1. Mo5Nb2W5 (P2/c, no. 13): HISS density of electronic states g(E) within roughly 0.4 eV on either side of the Fermi level 0.330 states/eV per atom
2. TlInAl2Po4 (P4/mcc): PET-MAD-S 1.6 (machine-learned potential) volume per atom 34.5 Å³ per atom
3. HfPtSe6Sn (R3, no. 146), at 2 GPa: PET-OMat-S+D3(BJ) (machine-learned potential) volume per atom 22.6 Å³ per atom
4. LuNb2Al4 (I4/mmm): optB88-vdW computed band gap E_g 0.00 eV
5. NaCuFeTeSe (P3m1): PET-OMat-S (machine-learned potential) lowest ω_opt(Γ) (< 0 if imaginary) 22.95 cm-1
6. magnesium aluminate spinel, -1.5% biaxial strain in the (110) plane, other dimensions held: HSE06 computed band gap E_g 7.46 eV
7. NbSe6TaTe2Zr2 (P3m1, no. 156), on the lattice of TaNbPt2Se6Te2: HSE06 density of electronic states g(E) within roughly 0.4 eV on either side of the Fermi level 0.349 states/eV per atom
8. Ag10AlAu2In3 (Pmmm, no. 47): MACE-MPA-0 (machine-learned potential) B_0 80 GPa
9. Br6Na2Pd (R-3, no. 148), on the lattice of Na2PdCl6: PET-MAD-S 1.6+D3(BJ) (machine-learned potential) B_0 51 GPa
10. TlGaF6 (R-3), -1.5% biaxial strain in the (0001) plane: QSGW computed smallest valence-to-conduction band gap at the same k-point 8.281 eV
11. GaInNSb (P3m1, no. 156): SevenNet-0 (machine-learned potential) (remark: doubtful: it relaxed to a cell whose proportions differ from the given one's by over 8%) formation enthalpy 0.09 eV atom⁻¹
12. In4Al2PAs5 (P3m1): PBEsol hole eff. mass (directional harmonic avg.) 0.086 m_e, G_H 30.22 GPa, Young's modulus (Voigt–Reuss–Hill average) 78.06 GPa, second-order elastic constant C11 105.9 GPa, second-order elastic constant C12 45.24 GPa
13. CoPtRhTa (Pmmm, no. 47), -0.5% uniaxial strain along [001]: PBEsol+DMFT largest lasting magnetic moment of any d shell in the paramagnetic regime 0.374 μB, maximum equal-time d-shell moment 1.486 μB, effective mass enhancement 1.467
14. LiPbRhTi (F-43m, no. 216): PET-OMat-S (machine-learned potential) lowest ω_opt(Γ) (< 0 if imaginary) 157.5 cm-1
15. FeNa2O4Tl (P2/m, no. 10): MS-B86bl magnetic moment 0.00 μB per atom
16. Cd5Zn2S6Se (R3m): PBEsol volume per atom 23.6 Å³ per atom